Q: What does DFT-HSE06 give for Li4AgCu (Amm2) (remark: doubtful: the cell and its end members may not have kept one structure)?
A: The formation energy referenced to the Amm2 phases of Ag₅Cu and Li₅Cu is -95.01 meV/atom.